Calculated properties

We ran r2SCAN+rVV10 on C₃H₅N₅O (P2₁/c, no. 14) and found that its nearest neighbours (H–N) is 1.01 Å, its nearest neighbours (C–N) is 1.17 Å and its nearest neighbours (C–O) is 1.24 Å.

We ran r2SCAN+rVV10 on PaTlRb₂I₈ (P-1, no. 2) and found that its field gradient Vzz (Rb) is 3.25 ×10²¹ V/m², its field gradient's asymmetry (Rb) is 0.51, its quadrupole coupling size (Rb) is 10.5 MHz, its highest NQR line (Rb) is 5.47 MHz, its field gradient Vzz (Tl) is -28.0 ×10²¹ V/m² and its field gradient's asymmetry (Tl) is 0.24.